Simulation summary

YScZn2Sn2 (10-10) in P63/mmc, #194 (top layer 0.5 Sc (out of YSc), then Zn (out of ZnSn), Sn (out of ZnSn), YSc0.5 (out of YSc) and ZnSn) was studied in r²SCAN, where its half the trace of the surface stress tensor (tensile positive) equals 0.7 N/m.

B2S3 (100) in P21/c, #14 (top layer B, then 2 S and B) was studied in r2SCAN+rVV10, where its half the trace of the surface stress tensor (tensile positive) equals 0.0 N/m.

Within r²SCAN, Na6CoS4 (10-10) in P63mc, #186 (top layer Na, then 2 Na) is found to have a half the trace of the surface stress tensor (tensile positive) of -0.2 N/m.

Within r²SCAN, Zr2V2C3 (001) in C2/m, #12 (top layer V, then C) is found to have a half the trace of the surface stress tensor (tensile positive) of 2.0 N/m.

CaPtSb (101) in Pnma, #62 (top layer Ca, then CaPtSb) was studied in r²SCAN, where its half the trace of the surface stress tensor (tensile positive) equals 0.3 N/m.

Nb5AlSn2 (100) in I4/mcm, #140 (top layer Nb, then Sn) was studied in r²SCAN, where its half the trace of the surface stress tensor (tensile positive) equals 1.9 N/m.

Within r²SCAN, pyrite CuTe2 (100) (top layer Te, then Cu) is found to have a half the trace of the surface stress tensor (tensile positive) of 1.4 N/m.

Hg2TeS (100) in P-4m2, #115 (top layer half a layer of HgTe, then HgS) was studied in r2SCAN+rVV10, where its half the trace of the surface stress tensor (tensile positive) equals 0.1 N/m.

Within r²SCAN, LiYbO2 (101) in I41/amd, #141 (top layer Li2O2, then Yb2O) is found to have a half the trace of the surface stress tensor (tensile positive) of 0.5 N/m.

HfZr3Ru4 (10-11) in R-3m, #166 (top layer half a layer of Hf, then Ru) was studied in r²SCAN, where its half the trace of the surface stress tensor (tensile positive) equals 1.9 N/m.

The (010) surface of ZrCr2 in Cmcm (ending in Cr over 2 Zr) was studied in r²SCAN, where its half the trace of the surface stress tensor (tensile positive) equals 0.5 N/m.

Within r²SCAN, HfZr3N4 (110) in Pm-3m, #221 (top layer half a layer of Zr2N2, then HfZrN2) is found to have a half the trace of the surface stress tensor (tensile positive) of 2.6 N/m.

Within r2SCAN+rVV10, Pb2Ti3O8 (110) in C2/m, #12 (top layer O, then O and Pb) is found to have a half the trace of the surface stress tensor (tensile positive) of 0.8 N/m.

The (101) surface of AgNb3O8 in Ibam (ending in half a plane of O over 2 O) was studied in r²SCAN, where its half the trace of the surface stress tensor (tensile positive) equals 2.2 N/m.

Within r²SCAN, Ba2Si (100) in Pnma, #62 (top layer Ba, then Ba) is found to have a half the trace of the surface stress tensor (tensile positive) of 0.9 N/m.

Within r²SCAN, Ni3B (010) in Pnma, #62 (top layer Ni, then NiB) is found to have a half the trace of the surface stress tensor (tensile positive) of 2.7 N/m.